Computed values

[r2SCAN+D3(BJ)] hexagonal GaSe (space group #187), Ga_{Se}^{0} (site 1 of 2), in the gallium-rich limit, using a cell of 32 atoms (remark: doubtful: it includes the strain energy of another functional's geometry): formation energy E_f = 1.83 eV
[r2SCAN+D3(BJ)] Ag3Cd (space group P63/mmc), neutral Ag-on-Cd antisite, 24-atom cell, Ag-rich (remark: doubtful: it includes the strain energy of another functional's geometry): formation energy E_f = 0.04 eV
[DFT (PBEsol)] tetragonal ordered In0.5Al0.5P (space group #115), P_{Al}^{0}, 32-atom supercell, referenced to the pure elements: formation energy E_f = 2.94 eV
[DFT (PBEsol)] rhombohedral In4PAsSb2 (space group #160), P_{As}^{0}, 32-atom supercell, referenced to the pure elements: formation energy E_f = 0.11 eV
[r2SCAN+rVV10] Ga5Al3N8 (space group P3m1), neutral Al-on-Ga antisite (site 5 of 5), 48-atom cell, from the pure elements: formation energy E_f = -1.95 eV
[DFT-LDA] rhombohedral In7PAs6 (space group #146), Vac_{In}^{0} (site 1 of 3), 28-atom supercell, referenced to the pure elements (remark: doubtful: it includes the strain energy of another functional's geometry): formation energy E_f = 3.96 eV
[DFT (PBEsol)] orthorhombic ordered Ga0.4Al0.6 (space group #71), H_{i}^{0}, in the aluminum-rich limit, using a cell of 35 atoms: formation energy E_f = 0.50 eV
[MACE-MPA-0 (machine-learned potential)] tetragonal Al4CuCo (space group #123), Vac_{Cu}^{0}, 24-atom supercell, referenced to the pure elements: formation energy E_f = 0.62 eV
[r2SCAN meta-GGA] orthorhombic MoO3 (space group #52), Vac_{O}^{0} (next to 2 Mo), in the molybdenum-rich limit, using a cell of 32 atoms: formation energy E_f = 1.44 eV
[r2SCAN meta-GGA] trigonal MoTaN2 (space group #143), Vac_{Mo}^{0} (site 2 of 3), 36-atom supercell, referenced to the pure elements: formation energy E_f = -1.08 eV
[DFT (PBEsol)] orthorhombic ordered Hf0.25Ti0.75O2 (space group #21), Vac_{O}^{0} (site 1 of 3), 36-atom supercell, referenced to the pure elements: formation energy E_f = 5.66 eV
[DFT (PBEsol)] orthorhombic ordered Mg0.2Zn0.8O (space group #44), Vac_{Zn}^{0} (site 2 of 2), 30-atom supercell, referenced to the pure elements: formation energy E_f = 5.63 eV
[PET-OMat-S (machine-learned potential)] monoclinic SnHg4GeSe8 (space group #5), Vac_{Hg}^{0} (site 3 of 3), 28-atom supercell, referenced to the pure elements: formation energy E_f = 1.33 eV
[MACE-MPA-0 (machine-learned potential)] SrSn2As2 (space group R-3m), neutral As vacancy, under +1.6% of biaxial strain in the (0001) plane, 35-atom cell, from the pure elements: formation energy E_f = 1.82 eV
[MACE-MPA-0+D3(BJ) (machine-learned potential)] orthorhombic CuLi2O2 (space group #71), Vac_{O}^{0}, 25-atom supercell, referenced to the pure elements: formation energy E_f = 3.08 eV
[PET-OMat-S (machine-learned potential)] Sc4GaAl3N8 (space group Pm), neutral N vacancy (next to 2 Ga and 4 Sc), 32-atom cell, from the pure elements: formation energy E_f = 3.07 eV
[DFT-LDA] CuPt-ordered GaP0.5As0.5, Ga_{i}^{0}, 28-atom supercell, referenced to the pure elements (remark: doubtful: it includes the strain energy of another functional's geometry): formation energy E_f = 2.41 eV
[MACE-MPA-0 (machine-learned potential)] GaScS3, Sc_{Ga}^{0} in a sheet, 35-atom supercell, referenced to the pure elements: formation energy E_f = -2.22 eV
[MACE-MPA-0 (machine-learned potential)] rhombohedral Ge4SnSiN8 (space group #160), Si_{Ge}^{0} (6-fold site), 28-atom supercell, referenced to the pure elements: formation energy E_f = -2.14 eV
[MACE-MPA-0 (machine-learned potential)] trigonal CrMo2WN4 (space group #156), Vac_{Mo}^{0} (site 2 of 2), 32-atom supercell, referenced to the pure elements: formation energy E_f = 0.99 eV
[DFT (PBEsol)] rhombohedral MoHf3C4 (space group #166), Vac_{C}^{0} (next to 6 Hf), 32-atom supercell, referenced to the pure elements: formation energy E_f = 1.43 eV
[r2SCAN+rVV10] monoclinic ordered Sb2S1.5Se1.5 (space group #6), Vac_{S}^{0} (site 2 of 6), 40-atom supercell, referenced to the pure elements (remark: doubtful: it includes the strain energy of another functional's geometry): formation energy E_f = 1.71 eV
[DFT (PBEsol)] YLuCl6 (space group P-6), neutral Y interstitial, 24-atom cell, from the pure elements (remark: doubtful: it relaxed to a cell whose proportions differ from the given one's by over 8%): formation energy E_f = 2.22 eV
[PBE+D3(BJ)] monoclinic ordered Hg0.5Zn0.5S (space group #8), Hg_{Zn}^{0} (site 1 of 3), 36-atom supercell, referenced to the pure elements (remark: doubtful: it includes the strain energy of another functional's geometry): formation energy E_f = 1.21 eV
[DFT (PBE)] cubic Ni2Si (space group #225), Si_{i}^{0}, in the nickel-rich limit, using a cell of 24 atoms: formation energy E_f = 1.14 eV
[SevenNet-0 (machine-learned potential)] trigonal ordered Mg0.5Zn0.5Se (space group #156), Vac_{Se}^{0} (next to 3 Mg and 1 Zn), 36-atom supercell, referenced to the pure elements: formation energy E_f = 3.95 eV
[PET-OMat-S (machine-learned potential)] rhombohedral C (space group #166), Li_{i}^{0}, 36-atom supercell, referenced to the pure elements (remark: doubtful: it includes the strain energy of another functional's geometry): formation energy E_f = -0.61 eV
[RPBE+D4] trigonal ordered Mg0.5Zn0.5O (space group #156), Vac_{O}^{0} (next to 4 Zn), 32-atom supercell, referenced to the pure elements: formation energy E_f = 3.85 eV
[DFT-LDA] monoclinic WTaAs4 (space group #8), As_{W}^{0}, 36-atom supercell, referenced to the pure elements (remark: doubtful: it includes the strain energy of another functional's geometry): formation energy E_f = 1.52 eV
[DFT-LDA] orthorhombic ZrBaO3 (space group #65), Vac_{Ba}^{0}, in-plane strain: +0.8% biaxial, plane: (110), cell size: 30 atoms, μi = μi(pure element) (remark: doubtful: it includes the strain energy of another functional's geometry): formation energy E_f = 9.41 eV
[DFT-LDA] Cu2ZnGeTe4 (space group I-4), neutral Ge-on-Zn antisite, under +0.8% of biaxial strain in the (001) plane, 40-atom cell, from the pure elements (remark: doubtful: it includes the strain energy of another functional's geometry): formation energy E_f = 1.52 eV
[optB88-vdW] orthorhombic NbPb2ScO6 (space group #38), Vac_{Pb}^{0}, 30-atom supercell, referenced to the pure elements (remark: doubtful: it includes the strain energy of another functional's geometry): formation energy E_f = 5.15 eV